Calculated properties

Formula & System & Method & Remark & Core-level C 1s binding-energy shift (relative to C bonded to H, 2 C and Hf in gaseous HfCp(NMe2)3) [eV] \\
\hline
amorphous SiO$_2$ with 4.1 OH groups/nm² & C atom (in C5H5Hf; bonded to H, 2 C and Hf; one of 5 alike) of the adsorbed product of the step O-H* + (O)2Hf(C5H5)(NMe2)* → (O)3Hf(C5H5)* + HNMe2 (earlier: HfCp(NMe2)3 binds at O-H and loses NMe2 as HNMe2, then the grafted group loses NMe2 as HNMe2 to another O-H), adsorption density 0.69 nm⁻² & PBEsol ΔSCF on r2SCAN+rVV10 geometries & not checked against measurements; one small patch, and a learned potential made the glass; the surface is metastable, as it has a lower form; the product may have lower forms & 0.67 \\